First-principles data

AsS$_2$ (P2$_1$, no. 4), (10-1)-oriented surface, terminated by S over S and As$_2$S$_2$ | r2SCAN+rVV10 | out-of-plane displacement of outer sulfur atoms (positive away from the slab centre): -0.02 Å
InSbS$_3$ (Pnma, no. 62), Sb on the In site | r2SCAN+rVV10 with HSE06 band edges (remark: further charges may be stable) | luminescence band width at room temperature for capture of an electron by the defect with charge +1: 0.35 eV